Simulation summary

* rhombohedral AgPt₃Sc₄ (#166): WC electronic DOS in a window of about ±0.4 eV centered on the Fermi energy 0.718 states/eV per atom
* monoclinic BeCdS₄Zn₂ (#8): MACE-MPA-0+D3(BJ) (machine-learned potential) ΔE_f -0.82 eV atom⁻¹
* (0 1 0)-oriented monoclinic AgGaS₃Zn surface (#8), 5.7 Å thick film: HISS valence band maximum below the vacuum level 6.93 eV
* tetragonal CoRhTa₄ (#124): PET-OMat-S (machine-learned potential) lowest ω_opt(Γ) (< 0 if imaginary) 77.16 cm^-1
* tetragonal ordered Cs₀.₇₅Rb₀.₂₅MgP (#107): PET-OMat-S (machine-learned potential) B_0 22 GPa
* (1 0 0)-oriented tetragonal P₃Pd₂Pt₂Sr₂ surface (#119), 6.3 Å thick film: r2SCAN meta-GGA vacuum work function 3.97 eV
* VNCl4 (P-1), neutral N vacancy, 36-atom cell: rVV10 (remark: doubtful) calculated widest DOS gap near the Fermi level E_F 0.594 eV
* zinc-blende CdSe (F-43m), Pt substituting for Cd, 1 in 16: DFT-LDA (remark: doubtful: it includes the strain energy of another functional's geometry) ΔE_sub 2.43 eV
* IrRh8 (I4/mmm), (001) surface, 3.8 Å film: r2SCAN meta-GGA electronic DOS in a window of about ±0.2 eV centered on the Fermi energy 2.093 states/eV per atom
* orthorhombic Cu₂GeHgS₂Te₂ (#42): HSE12 calculated energy band gap 0.74 eV
* Hf2FePtSb2 (I-42d), neutral Pt-on-Sb antisite, 24-atom cell: r2SCAN meta-GGA mean outward relaxation of the nearest neighbours around the defect -0.030 Å, largest displacement of a host atom 0.161 Å
* (0 0 1)-oriented tetragonal CoIr surface (#141), 3.7 Å thick film: GGA-PBEsol electronic DOS in a window of about ±0.2 eV centered on the Fermi energy 1.868 states/eV per atom, spin polarization near E_F -20.52 %, largest single-site spin moment (m_max) 1.183 μB
* KNa₂P, (110) slab, thickness: approx. 8 Å, indexing: ordered cell: GGA-PBEsol valence band maximum below the vacuum level 3.10 eV
* cubic AlGeNi (#216), Co replacing Ni, site fraction 1/8: MS-B86bl electronic DOS in a window of about ±0.4 eV centered on the Fermi energy 0.371 states/eV per atom
* triclinic ordered Ge₀.₄Si₀.₆C (#1), Ga replacing Ge (next to 1 C), site fraction 1/8: GFN1-xTB (tight binding) electronic DOS in a window of about ±0.4 eV centered on the Fermi energy 0.113 states/eV per atom
* tetragonal AsBiCs₂Sr₂ (#99): HSE06 hybrid DFT length of lattice vector a 5.629 Å, c lattice constant 8.726 Å
* tetragonal trititanium aluminide (Ti₃Al) (#139), (1 0 0) slab, 5.9 Å thick film: GGA-PBEsol vacuum work function 3.88 eV
* tetragonal CoMo₃V₄ (#123), W replacing Mo (8-fold site), site fraction 1/12: r2SCAN meta-GGA electronic DOS in a window of about ±0.4 eV centered on the Fermi energy 0.796 states/eV per atom, spin polarization near E_F 20.67 %, cell spin magnetic moment 5.752 μB, largest single-site spin moment (m_max) 1.516 μB
* Ca3HfZr2N6 (C2/m), (100) surface, 7.0 Å film: r2SCAN+rVV10 valence band maximum below the vacuum level 3.35 eV
* tetragonal Al₂GaV₅ (#139): HSE06 hybrid DFT (remark: doubtful: it includes the strain energy of another functional's geometry) ΔE_f -0.27 eV atom⁻¹
* monoclinic Br₃CsZn (#12): HSE06 hybrid DFT shortest interatomic contact 2.376 Å
* rhombohedral F₆SnSr (#148), Al replacing Sn, site fraction 1/4: r2SCAN meta-GGA cell spin magnetic moment 1 μB, largest single-site spin moment (m_max) 0.162 μB
* orthorhombic Ge₂Hf₂PdZn (#26): r2SCAN+SOC electronic DOS in a window of about ±0.4 eV centered on the Fermi energy 0.490 states/eV per atom
* rhombohedral ClCsF₆ (#148): DFT-LDA volume 14.3 Å³ per atom
* (1 0 1)-oriented tetragonal B₂Cr₃ surface (#127), 5.1 Å thick film: GGA-PBEsol (remark: doubtful) net spin moment 0.09 Bohr magnetons per atom
* (0 1 0)-oriented monoclinic Cl₆RbV surface (#12), 13.8 Å thick film: GGA-PBEsol valence band maximum below the vacuum level 7.12 eV
* skutterudite iridium triphosphide, As replacing P, site fraction 1/24: HSE06 hybrid DFT calculated widest DOS gap near the Fermi level E_F 0.652 eV, calculated energy gap between occupied and unoccupied states 0.652 eV
* Al4N2PAs (P3m1), (11-20) surface, 7.0 Å film: DFT-LDA valence band maximum below the vacuum level 5.18 eV
* LaPd3Sn (Imma): PET-MAD-S 1.6 (machine-learned potential) ΔE_f -0.70 eV atom⁻¹
* RuNi5 (Pmmn), (010) surface, 11.2 Å film: HISS electronic DOS in a window of about ±0.2 eV centered on the Fermi energy 0.243 states/eV per atom, spin polarization near E_F -24.80 %, largest single-site spin moment (m_max) 1.989 μB
* Au3Ag2Sn2 (C2/m), (110) surface, 7.6 Å film: GGA-PBEsol mean nearest-neighbor separation 2.765 Å, film thickness (nucleus to nucleus) 6.970 Å, shortest interatomic contact 2.744 Å
* monoclinic ordered BaMgSi₀.₂₅Ge₀.₇₅ (#6): r2SCAN meta-GGA mean bond length at the Si site for 4-fold coordination 2.900 Å, mean bond length at the Ge site for 4-fold coordination 2.924 Å